At the r2SCAN+rVV10 level, an inhibitor layer of methanesulfonic acid (bound by MeSO3H → CH3SO3* + ½ H2) on clean (110) surface of molybdenum (1.54 nm² cell) (remark: this method missed its lab check on layers' densities and losses) shows a θ_sat, until sites run out or further molecules gain over 2.0 eV less than the first of 5.9 molecules per nm². According to rev-vdW-DF2//r2SCAN+rVV10, an inhibitor layer of 1,2,4-triazole (bound by triazole + NH2* → C2H2N3* + NH3) on amorphous Si₃N₄ film surface with NH₂ and NH site densities of 4.3 and 4.3 nm⁻², respectively (1.16 nm² cell) (remark: r2SCAN+rVV10 missed its lab check on layers' densities and losses; one patch of a glass that a learned potential made; the slab has a lower form; this layer may not form) has a θ_sat, until sites run out or further molecules gain over 0.6 eV less than the first of 3.4 molecules per nm². At the optB88-vdW//r2SCAN+rVV10 level, an inhibitor layer of 1,3-diisopropylimidazol-2-ylidene (bound by IiPr + H* → C9H17N2*) on methylated amorphous SiO2 (a model of SiOCH), with 2.8 Si-CH3 and 1.4 OH per nm² (1.45 nm² cell) (remark: r2SCAN+rVV10 missed its lab check on layers' densities and losses; one more molecule would fit; one patch of a glass that a learned potential made; the slab may have a lower form) shows a θ_sat, until sites run out or further molecules gain over 0.5 eV less than the first of 0.7 molecules per nm². According to optB88-vdW//r2SCAN+rVV10, an inhibitor layer of butylamine (bound by BuNH2 → C4H10N* + ½ H2) on bare W(110) (1.48 nm² cell) (remark: r2SCAN+rVV10 missed its lab check on layers' densities and losses; this form may be reached only by further steps) has a θ_sat, until sites run out or further molecules gain over 1.1 eV less than the first of 6.1 molecules per nm². At the rev-vdW-DF2//r2SCAN+rVV10 level, an inhibitor layer of trimethoxy(phenyl)silane (bound by SiPh(OMe)3 + H* → SiC8H11O2* + CH4O) on a-HfO₂ with a surface OH coverage of 6.7 per nm² (1.19 nm² cell) (remark: r2SCAN+rVV10 missed its lab check on layers' densities and losses; one patch of a glass that a learned potential made; sensitive to the site) shows a θ_sat, until sites run out or further molecules gain over 1.1 eV less than the first of 2.5 molecules per nm². At the rev-vdW-DF2//r2SCAN+rVV10 level, an inhibitor layer of CF3C2H4SH (bound by CF3C2H4SH + OH* → C3H4SF3* + H2O) on a-Al₂O₃ with a surface OH coverage of 7.2 per nm² (1.11 nm² cell) (remark: r2SCAN+rVV10 missed its lab check on layers' densities and losses; one patch of a glass that a learned potential made; the full layer is unfavourable at 200 °C and 100 Pa; the slab has a lower form) shows a θ_sat, until sites run out or further molecules gain over 0.5 eV less than the first of 2.7 molecules per nm². At the optB88-vdW//r2SCAN+rVV10 level, an inhibitor layer of butylphosphonic acid (bound by BuPO3H2 → PC4H10O3* + ½ H2) on bare Cu(111) (1.48 nm² cell) (remark: r2SCAN+rVV10 missed its lab check on layers' densities and losses) shows a θ_sat, until sites run out or further molecules gain over 1.0 eV less than the first of 5.4 molecules per nm². At the optB88-vdW//r2SCAN+rVV10 level, an inhibitor layer of ethanethiol (bound by EtSH → C2H5S* + ½ H2) on clean (0001) surface of ruthenium (1.57 nm² cell) (remark: r2SCAN+rVV10 missed its lab check on layers' densities and losses) shows a θ_sat, until sites run out or further molecules gain over 1.9 eV less than the first of 6.3 molecules per nm². At the HSE06-D3(BJ)//r2SCAN+rVV10 level, an inhibitor layer of (dimethylamino)trimethylsilane (bound by SiMe3(NMe2) + H* → SiC3H9* + C2H7N) on amorphous WO₃, OH coverage 4.1 nm⁻² (native WOx model) (1.46 nm² cell) (remark: r2SCAN+rVV10 missed its lab check on layers' densities and losses; one patch of a glass that a learned potential made; sensitive to the site) shows a θ_sat, until sites run out or further molecules gain over 1.0 eV less than the first of 2.7 molecules per nm².